DFT results

Q: What does r2SCAN meta-GGA give for orthorhombic Cs2Rb2NaAg3S4 [Fmm2, #42] (constrained to the Cs2Rb2K3NaS4 lattice)?
A: The lowest ω_opt(Γ) (< 0 if imaginary) is -41.68 cm-1, the mean electronic dielectric constant ε_∞ is 4.340 and the mean long-wavelength refractive index is 2.083.